First-principles data

Calculations on NaSiO(OH)₃ (No. 173) with HSE06 hybrid DFT yield a calculated band gap of 6.96 eV. With r2SCAN meta-GGA, we obtain for PbTcO3 (C2/c) a maximum atomic magnetic moment μ_max of 1.49 Bohr magnetons, a saturation magnetization of 0.00 T and an energy by which FM order is favored over the best competing order of -242 meV per magnetic atom. With r²SCAN+rVV10, we obtain for Ta7HgTeSe (P4/nmm) an atomic volume of 20.4 Å^3/atom. Calculations on calcium indium arsenide (Ca₃InAs₃) (No. 62) with r²SCAN+rVV10 yield a shear modulus of 31 GPa and an E of 78 GPa. Calculations on the (101̄7) facet of rubidium dysprosium telluride (RbDyTe₂) (No. 166) with r2SCAN meta-GGA yield a surface energy γ of 0.33 J/m². With the study of a defect in HSE06 (with r²SCAN's lattice and size correction), we obtain for the V_O defect in LiMgCd₃InO₆ (No. 5) a HSE06 donor ionization energy of 0.23 eV and a depth of the deepest anion vacancy level from the nearest band edge (HSE06) of 0.33 eV. With r2SCAN meta-GGA, we obtain for the (110) surface of Zn6PdO8 (Fm-3m) a surface energy γ of 1.29 J/m². With HSEsol, we obtain for K8Ba8Nb8TeS31 (P1) an atomic volume of 28.8 Å^3/atom. With r²SCAN+rVV10, we obtain for the (001) surface of SrAg3Au2 (P4/nmm) a surface energy γ of 0.50 J/m². With r²SCAN+rVV10, we obtain for CsCuSnS3 (P21/m) a ΔE_f of -0.73 eV atom⁻¹. Calculations on Sc₄ZrC₃SbHF (No. 186) with r2SCAN meta-GGA yield a ΔE_f of -1.26 eV atom⁻¹. Calculations on AcTaO4 (I41/a) with r2SCAN meta-GGA yield a shear modulus of 32 GPa and an E of 89 GPa. With r²SCAN+rVV10, we obtain for Cs₂(N₃)I (No. 139) a bulk elastic modulus of 18 GPa. Calculations on lanthanum uranium oxide (La₂UO₆) (No. 70) with r2SCAN meta-GGA yield a ΔE_f of -3.66 eV atom⁻¹. With r2SCAN meta-GGA, we obtain for lanthanum hafnium nitride (LaHfN₂) (No. 166) an atomic volume of 14.5 Å^3/atom. Calculations on Lu7Pt16Cu7BeZn (Imm2) with r2SCAN meta-GGA yield a ΔE_f of -0.87 eV atom⁻¹. With r2SCAN meta-GGA, we obtain for MnNi2Ag3 (Fd-3m) an atomic volume of 14.5 Å^3/atom. With r2SCAN meta-GGA, we obtain for the (21̄1̄1) facet of Ti₆ON₂ (No. 162) a surface energy γ of 1.88 J/m². Calculations on Sc₂TeS₂ (No. 43) with r2SCAN meta-GGA yield a net magnetization of 0.00 μ_B/atom. Calculations on the (0001) facet of lithium scandium telluride (LiScTe₂) (No. 156) with r2SCAN meta-GGA (remark: may be polar) yield a surface energy γ of 0.32 J/m². Calculations on D019 yttrium trialuminide (No. 194) with r2SCAN meta-GGA yield an atomic volume of 19.6 Å^3/atom. Calculations on terbium digermanate (No. 12) with HSE06 hybrid DFT (remark: 4f levels left out) yield a calculated band gap of 5.80 eV. Calculations on HfTa₂Co₂CuInSn₂ (No. 44) with TASK yield a calculated band gap of 0.85 eV. Calculations on LiGdZn₂N₁₆H₃₂Cl₈ (No. 10) with r²SCAN+rVV10 (remark: the magnetic order is undecided) yield a net magnetization of 0.12 μ_B/atom. With r2SCAN meta-GGA, we obtain for cesium scandium iridium silicide (CsScIr₅Si₂) (No. 123) an atomic volume of 20.0 Å^3/atom. Calculations on lutetium zirconium nitride (Lu₈Zr₇N₆) (No. 162) with r2SCAN meta-GGA yield a bulk elastic modulus of 112 GPa. Calculations on the Zr-Co-Al compound Zr₁₂Co₁₅Al₃₂ (No. 123) with r2SCAN meta-GGA yield a shear modulus of 101 GPa and an E of 243 GPa. With r²SCAN+rVV10, we obtain for CaCN2 (P63/mmc) a net magnetization of 0.00 μ_B/atom. With r2SCAN meta-GGA, we obtain for scandium nickel silicide (Sc₆Ni₁₅Si₇) (No. 166) a bulk elastic modulus of 166 GPa. Calculations on ordered Mg₀.₅Zn₆.₅P₂Se₄ (No. 111) with r²SCAN+rVV10 yield a calculated density of 5.01 g cm⁻³, an E_hull (compound itself excluded from the hull) of 35 meV atom⁻¹ and a cohesive energy of the solid of 2.91 eV atom⁻¹. With r2SCAN meta-GGA, we obtain for Y12Hf15N28 (R-3) a bulk elastic modulus of 219 GPa. With a learned potential, on slabs that it relaxed and DFT didn't, we obtain for thulium nickel aluminum silicide (Tm₃NiAl₃Si₂) (No. 189) (face: (0 0 1)) a weighted surface energy ⟨γ⟩ from the Wulff construction (slabs optimised with an ML potential, not with DFT) of 1.56 J/m², an area fraction of the dominant facet family in the Wulff shape (MLIP-relaxed slabs, no DFT relaxation) of 50 %, a Wulff shape flatness (MLIP-relaxed slabs, no DFT relaxation) of 1, a Wulff shape elongation (MLIP-relaxed slabs, no DFT relaxation) of 1.18, a Wulff particle sphericity Ψ (surface slabs relaxed by a machine-learning force field, not DFT) of 0.96 and an area fraction of {001} facets in the Wulff shape (MLIP-relaxed slabs, no DFT relaxation) of 1 %.